## monoclinic KNbO6Sc2 (C2/m), constrained to the KY2NbO6 lattice
DD-RSH-CAM results
calculated smallest direct gap: 6.248 eV

## monoclinic Li3PSSe3 (Cm)
GW (G₀W₀@HSE06) results
calculated smallest direct gap: 4.094 eV